Simulation summary

DFT-PBEsol run on monoclinic YInGaAlN4 in Cm, #8 finished: electron effective mass = 0.19 m_e
DFT (r2SCAN) run on fluorite-type CoSi2 in Fm-3m, (111) surface, 9.2 Å film finished: mean density of states in a window of roughly ±0.2 eV centred on EF = 0.637 states/eV per atom
DFT-PBEsol run on (010) monoclinic SnGe4Se2Te3 surface in Cm, #8, 6.2 Å slab finished: surface energy σ = 0.43 J m-2
DFT (r2SCAN) run on (110) half-Heusler TiNiSi surface, 7.9 Å slab finished: EA = 3.98 eV